{"compound": "Ti₂MoWSi₈", "space_group": "C222", "method": "PBE", "formation energy [eV per atom]": -0.5}
{"compound": "1H-CaAlSi", "system": "(112̄0) surface plane, t_film = 8.4 Å", "method": "PBEsol", "surface energy [J/m²]": 1.1}
{"compound": "LiAg2", "space_group": "P2/m", "system": "(001) surface, 20.7 Å film", "method": "PBEsol", "density of states within about 0.2 eV of the Fermi level [states/eV per atom]": 0.290}
{"compound": "GeSi₅", "space_group": "P2/m", "system": "neutral hydrogen at an interstitial site (Hᵢ), 24-atom simulation cell, Si-rich chemical potentials", "method": "r2SCAN", "remark": "doubtful: it includes the strain energy of another functional's geometry", "formation energy [eV]": 1.5}
{"compound": "In₅PAs₂Sb₂", "space_group": "R3m", "method": "PBE", "lowest optical phonon at the zone centre (negative if imaginary) [cm⁻¹]": 26.92}
{"compound": "PdIn", "system": "(110)-oriented film, ~14 Å thick", "method": "PBEsol", "lattice constant a [Å]": 3.244, "lattice constant b [Å]": 4.588, "mean distance to the nearest neighbour [Å]": 2.762, "height between the outermost atoms [Å]": 11.75}
{"compound": "YSc₄N₅", "space_group": "C2/m", "system": "(100) surface plane, t_film = 9.3 Å", "method": "PET-OMat-S (machine-learned potential)", "surface energy [J/m²]": 2.7}
{"compound": "Ta2O5", "space_group": "Pmmn", "system": "(010) surface, 19.5 Å film", "method": "PBEsol", "ionization energy [eV]": 5.6}
{"compound": "AuIn₂Sn₂", "space_group": "C2/m", "system": "(001) surface plane, t_film = 19.1 Å", "method": "WC", "density of states within about 0.2 eV of the Fermi level [states/eV per atom]": 0.487}
{"compound": "cadmium diphosphide", "space_group": "Pna2₁", "system": "antimony replacing phosphorus (Sb_P) (site 2 of 2), 1 out of 16", "method": "r2SCAN", "lattice constant a [Å]": 10.04, "lattice constant b [Å]": 5.478, "lattice constant c [Å]": 5.264, "mean distance from the doped site to its 2 nearest neighbours [Å]": 2.485, "change in volume per atom [%]": 3.128}
{"compound": "MgTe", "space_group": "Fm-3m", "system": "(110) surface, 12.5 Å film", "method": "PBEsol", "surface energy [J/m²]": 0.6}
{"compound": "rock-salt InN", "space_group": "Fm-3m", "system": "(001) surface, 14.1 Å film", "method": "PBEsol", "remark": "doubtful: it includes the strain energy of another functional's geometry", "surface energy [J/m²]": 1.0}
{"compound": "beta-trigermanium tetranitride", "space_group": "P6₃/m", "system": "(0001) surface plane, t_film = 6.2 Å", "method": "SCAN", "remark": "doubtful: it includes the strain energy of another functional's geometry", "surface energy [J/m²]": 2.2}
{"compound": "Ti3GeN4O2", "space_group": "P1", "method": "AM05", "remark": "doubtful: it includes the strain energy of another functional's geometry", "formation energy [eV per atom]": -1.6}
{"compound": "NbWCN", "space_group": "Pmma", "system": "Mo substituting for W, 12.5% Mo", "method": "PBE", "density of states within about 0.4 eV of the Fermi level [states/eV per atom]": 0.261}
{"compound": "lead zirconate titanate 50/50", "space_group": "Amm2", "system": "(010) surface plane, t_film = 16.0 Å", "method": "PBEsol", "surface energy [J/m²]": 0.8}